First-principles data

compound, symmetry, method, result
C₁₀H₈O₄, "C2/c, no. 15", r2SCAN+rVV10 shifted to the HSE06 gap, "threshold energy for direct absorption of 1 per micrometer 5.72 eV; computed onset energy in excess of the band gap E_g 0.09 eV; threshold energy for direct absorption of 10 per micrometer 5.77 eV; linear absorption coefficient (direct transitions, 589 nm) 0.00 per μm; η_max of an ideal 0.5 μm thick solar cell (direct transitions only) 0.0 %"
Au₂Ag₅, "C2/c, no. 15", DFT (r2SCAN), D(E_F) 0.27 per eV per atom
AuNaSe₂, "P2₁/c, no. 14", DFT (r2SCAN), pressure derivative of the band gap -6.7 meV/GPa; computed band-gap deformation potential dE_g/d ln V 0.19 eV; computed direct-gap volume deformation potential a_V 0.83 eV; bulk modulus of elasticity 28.3 GPa
Mn₄La₂Ra₂O₁₁, "Cmmm, no. 65", hybrid DFT (HSE06), computed minimum direct band gap 2.47 eV; computed band gap including spin-orbit coupling 1.64 eV
MgTlRbF₄, "I4mm, no. 107", DFT (r2SCAN), hole effective mass in the ab plane 0.84 mₑ
CuC₅NH₃I₄, "P1̄, no. 2", r2SCAN + spin-orbit coupling, r²SCAN bandgap including SOC 1.17 eV
PtFeO₄, "I4₁md, no. 109", r2SCAN+U, μ_0M 0.18 T; degree of spin polarisation at the Fermi energy -84 %
BiNiLa₃, "Pnma, no. 62", r2SCAN+rVV10, abs(C_Q) for Bi 91.6 MHz; highest pure quadrupole resonance frequency of bismuth 14.5 MHz
EuZrAs₂O₈, "C2/m, no. 12", DFT (r2SCAN), formation energy per atom -2.34 eV per atom
PuLa₂K₃S₆, "C2/m, no. 12", r2SCAN+rVV10, formation energy per atom -2.12 eV per atom
Cs₂GeSe₂S, "C2/m, no. 12", r2SCAN+rVV10 shifted to the HSE06 gap, refractive index n along [010] at λ = 589 nm 1.97; principal index of refraction at λ = 589 nm with vibration direction 60° from c 2.15; refractive index at 589 nm for light polarized at 25° to a 2.18
Sc₇NiCl₁₂, "R3̄, no. 148", DFT (r2SCAN), electric field gradient V_zz at Ni -0.81 ×10²¹ V/m²; nickel electric field gradient (EFG) asymmetry parameter 0.00; abs(C_Q) for Ni 3.19 MHz; highest pure quadrupole resonance frequency of nickel 1.59 MHz